First-principles data

formula & space group & case & theory & remark & result \\
\hline
Ge4 Mn1 Ni3 Y2 & No. 21 & Fe substitutional on Ni (FeNi) (4-fold site), 1 of 9 replaced & r2SCAN meta-GGA & not the ground state & density of states within about 0.4 eV of the Fermi level 0.469 states/eV per atom; spin polarisation near the Fermi level -7.38 %; net spin moment of the cell 13.49 μB; largest spin moment on one atom 3.694 μB \\
DyCuSb2 & P4/nmm & - & WC & - & net moment 1.2 μB per atom \\
ordered In$_{0.125}$Ga$_{0.875}$As & No. 6 & Ge substitutional on Ga (GeGa) (site 2 of 7), 1 of 14 replaced & r2SCAN meta-GGA & - & lattice constant a 7.041 Å; lattice constant b 4.065 Å; lattice constant c 13.45 Å; mean distance from the doped site to its 4 nearest neighbours 2.518 Å; change in volume per atom 1.166 % \\
ordered In$_{0.625}$Ga$_{0.375}$Te$_{0.25}$Se$_{0.75}$ & No. 1 & Bi substitutional on Se (BiSe) (site 3 of 6), 1 of 12 replaced & TASK & doubtful & net spin moment of the cell 0.333 μB; largest spin moment on one atom 0.081 μB \\
Bi4 Cd1 Ga4 S1 & No. 8 & - & DFT-LDA & - & calculated gap between filled and empty levels 0.000 eV \\
Al3 Cr1 & No. 139 & W substitutional on Cr (WCr), 1 of 8 replaced & GGA-PBEsol & - & substitution energy 0.0 eV \\
Cr2 Mn3 Ta1 & No. 65 & - & PET-OMat-S (machine-learned potential) & - & shear modulus (Hill average) 91.63 GPa; Young's modulus (Hill average) 234.7 GPa; highest zone-centre vibration of the computed cell 284.4 cm⁻¹; energy of mixing from TaCr5 and TaMn5 in the Cmmm structure -24.00 meV/atom; Poisson's ratio (Hill average) 0.280; longitudinal speed of sound in a polycrystal 5.454 km/s \\
Sr2Cu2SSeF2 & P4mm & - & GGA-PBEsol & - & calculated widest gap near the Fermi level 1.463 eV; calculated gap between filled and empty levels 1.463 eV \\
In1 Ti2 & No. 63 & - & r2SCAN meta-GGA & - & lattice constant a 3.128 Å; lattice constant b 14.56 Å; lattice constant c 4.846 Å; density 6.337 g/cm³; mean distance to the nearest neighbour 2.813 Å; shortest distance between two atoms 2.782 Å \\
Co1 O7 P2 & No. 5 & Cl substitutional on O (ClO) (site 1 of 4), 1 of 21 replaced & HSE06 hybrid DFT & doubtful & calculated widest gap near the Fermi level 1.206 eV \\
Ca5ZnO6 & C2/m & (010) surface, 5.0 Å film & r2SCAN meta-GGA & - & ionization potential 3.0 eV \\
Co1 La1 Ni1 P2 & No. 119 & (100) facet, 3.8 Å thin film & GGA-PBEsol & - & net moment 0.0 μB per atom \\